HSE predicts that AgGaSe2O8 [C2/m] (+2.4% uniaxial strain along [001]) (remark: doubtful) has a hole effective mass (harmonic mean over directions) of 3.462 mₑ. v2-sregTM predicts that Heusler-type Mn3Si (+1% [111] uniaxial strain, lateral dimensions fixed) has a D(E) averaged from about 0.2 eV below to about 0.2 eV above E_F of 0.544 states/eV per atom, a mean carrier speed at the Fermi energy of 2.469 10⁵ m/s, a spin polarization near E_F of -65.65 % and a highest spin moment of any atom of 1.466 μ_B. Experimentally, unstrained Mn3Si (DO3, Fm-3m) has an ordered moment of 1.72 μB (for Mn, B site).